Task: estimate the r2SCAN+rVV10//rev-vdW-DF2 result for cyclo[CH2CH2CH2CH2CH2CH]* → cyclo[CH2CH2CH2CH2CHCH]* + H* on Si-terminated tetragonal MoSi2(112) (remark: the same calculation in rev-vdW-DF2 missed its lab check).
Answer: forward barrier E_a,fwd, referenced to the adsorbed reactant 1.88 eV

Q: What does r2SCAN ΔSCF on r2SCAN+rVV10 geometries give for a C atom (in C7H11HfN; bonded to 3 H and N; one of 2 alike) of the adsorbed product of the step O-H* + O-Hf(C5H5)(NMe2)2* → (O)2Hf(C5H5)(NMe2)* + HNMe2 (earlier: HfCp(NMe2)3 binds at O-H and loses NMe2 as HNMe2) on hydroxyl-covered monoclinic ZrO2(-111) with a bridging OH density of 4.5 × 10¹⁴ cm⁻² (θ = 0.75 nm⁻²) (remark: not checked against measurements; the product may have lower forms)?
A: The carbon 1s binding energy relative to that of C bonded to 3 H and one N in cyclopentadienyl tris(dimethylamino)hafnium vapour is -0.54 eV, the C 1s core-electron binding-energy shift excluding final-state screening, relative to C coordinated by 3 H and N in gas-phase HfCp(NMe₂)₃ is 0.43 eV and the final-state (relaxation) contribution to the C 1s binding-energy shift vs C bound to 3 H and one N in gaseous CpHf(NMe2)3 is -0.97 eV.

Task: estimate the HISS result for the N_O defect in a-In-Ga-Zn-O with a cation ratio of In:Ga:Zn = 1:1:4 (Fermi energy at the conduction band edge, ½N2 and ½O2 reference states, O site formerly bound to Ga (1.83 Å), Zn (1.98 Å), In (2.05 Å)) (remark: a learned potential made the glass; not checked against measurements, and a related check on crystals missed; a single hole may be bound too weakly; one site in one model).
Answer: formation energy at charge 0 4.87 eV

Q: What does HSE06 give for interstitial O in bixbyite In2O3 (Ia-3) (charge +1, spin 1/2, about C1 symmetry, nucleus: In with 5 O at 2.07 to 2.20 Å, 2.92 Å from the atom with the most spin) (remark: the isotropic part lacks core polarization)?
A: The isotropic hyperfine coupling constant a_iso for ¹¹⁵In is -4.08 MHz and the axial hyperfine parameter b for indium-115 (with A∥ = a + 2b) is 1.74 MHz.